Computed values

* thermal ALD of Ni on Ni(111) from NiCp(NO), then HCHO, doses: 10 Pa for 2 s then 100 Pa for 10 s, with 5 s purges: a mean-field microkinetic model on optB88-vdW//rev-vdW-DF2 (worse than guessing on published processes) (remark: this model missed its lab check; the model has no sink for the precursor's carbon, so any that stays limits growth; no growth of Ni, with solid Ni3N (which is unstable to its elements at 300 °C, and so stands for an impure film) favoured; that may be false, as this functional puts deposition too far uphill; not yet steady) net growth per cycle (GPC) of Ni at 100 °C 0.011 atoms/nm²